| formula | space group | case | functional | remark | result |
|---|---|---|---|---|---|
| Cu2HgGeS2Se2 | Fmm2 | - | r2SCAN | - | volume 21.5 Å³/atom |
| TiGeO4 | C2/m, monoclinic | (110) slab, 10.5 Å thick layer | HISS | - | electron affinity 4.13 eV |
| ordered SrSe0.25Te0.75 | Cmmm, orthorhombic | - | HLE17 | doubtful | mean electron mass 0.44 m_e |
| SrOs2O6 | P-31m, trigonal | (10-11) slab, 6.8 Å thick layer | PBEsol | - | surface energy 0.77 J/m2 |